r²SCAN run on amorphous InGaZnO4, Ga atom (neighbours O at 1.82, 1.84, 1.84 and 1.90 Å; nearest metal In at 3.01 Å; 2.5 Å from the defect) at interstitial H (charge +1; as a hydroxyl; nearest metals Ga at 2.5 Å, Zn at 2.5 Å, Zn at 2.7 Å, Ga at 2.8 Å and Ga at 3.0 Å) (remark: not checked against measurements; a learned potential made the glass; includes a lasting rearrangement of the glass; without the cell's charged background, about 0.2 eV higher per unit of positive charge; with the core hole its sign may differ) finished: initial-state Ga 1s binding-energy shift (relative to its element's mean in the defect-free film) = 0.21 eV, initial-state Ga 1s binding-energy shift (relative to the same atom without the defect) = 0.68 eV
r²SCAN run on amorphous 1:2:1 indium-gallium-zinc oxide, Ga atom (bonded to 4 O; 3.83 Å from the defect) at an O vacancy (charge +2; the missing O was bonded to 2 In and 1 Ga; nearest metals Ga at 2.0 Å, In at 2.0 Å, In at 2.9 Å, In at 3.4 Å and Ga at 3.5 Å) (remark: not checked against measurements; a learned potential made the glass; includes a lasting rearrangement of the glass; without the cell's charged background, about 0.2 eV higher per unit of positive charge; with the core hole its sign may differ) finished: initial-state Ga 1s binding-energy shift (relative to its element's mean in the defect-free film) = 0.27 eV, initial-state Ga 1s binding-energy shift (relative to the same atom without the defect) = 0.17 eV
r²SCAN run on a-Ga₂O₃, Ga atom (bonded to 4 O; to 5 O without the defect; 2.26 Å from the defect) at an O vacancy (charge 0; the missing O was bonded to 4 Ga; nearest metals Ga at 1.5 Å, Ga at 1.8 Å, Ga at 2.3 Å, Ga at 2.3 Å and Ga at 3.4 Å) (remark: not checked against measurements; a learned potential made the glass; with the core hole its sign may differ) finished: initial-state Ga 1s binding-energy shift (relative to its element's mean in the defect-free film) = 0.34 eV, initial-state Ga 1s binding-energy shift (relative to the same atom without the defect) = 0.27 eV
r²SCAN run on a-In-Ga-O (cation ratio In:Ga = 1:5), Ga atom (bonded to 6 O; to 5 O without the defect; 2.38 Å from the defect) at interstitial H (charge -1; as a hydroxyl; nearest metals Ga at 2.4 Å, Ga at 2.4 Å, In at 2.5 Å, In at 2.6 Å and Ga at 3.0 Å) (remark: not checked against measurements; a learned potential made the glass; metals trap two of the electrons, and in HSE06 such forms are almost never as stable as charge +1; without the cell's charged background, about 0.2 eV higher per unit of positive charge; with the core hole its sign may differ) finished: initial-state Ga 1s binding-energy shift (relative to its element's mean in the defect-free film) = -0.26 eV, initial-state Ga 1s binding-energy shift (relative to the same atom without the defect) = -0.01 eV